{"compound": "Sb4Te2Se", "space_group": "R-3m, no. 166", "system": "temperature: 300", "method": "a constant relaxation time in LDA with spin-orbit coupling", "intrinsic (undoped) thermoelectric power at room temperature [μV/K]": 10}
{"compound": "Hg2TeS", "space_group": "I-42d", "system": "temperature: 300", "method": "a constant relaxation time in r2SCAN with spin-orbit coupling", "intrinsic (undoped) thermoelectric power at room temperature [μV/K]": -75}